Simulation summary

Formula	Symmetry	System	Functional	Remark	Result
In4Sb3Se	I-42m	Ge_Sb defect (site 2 of 2), 1 in 12	PBEsol	-	density of states within about 0.4 eV of the Fermi level 0.262 states/eV per atom
rocksalt CZr	-	Na_Zr defect, 1 in 16	HSE06	-	substitution energy 8.1 eV
PbZnTe2	P3m1	sheet, 2 layers	HSE06+D3	doubtful	electron affinity 4.1 eV
double perovskite InO6ReSr2	-	-	MACE-MPA-0 (machine-learned potential)	-	formation energy -2.3 eV/atom